Computed values

Formula & Space group & Theory & DOS within ~0.2 eV of E$_F$ [states/eV per atom] & Average Fermi velocity [10⁵ m/s] & Direction-averaged Drude plasma frequency [eV] & Bare in-plane plasma frequency ω$_p$,ab [eV] & ω$_p$ ∥ c [eV] & Product of resistivity and electron mean free path, averaged over directions [10⁻¹⁶ Ω m²] \\
\hline
hexagonal TiWN$_2$ (titanium tungsten nitride) & #187 & r²SCAN & 0.155 & 2.596 & 1.691 & 1.875 & 1.246 & 50.25 \\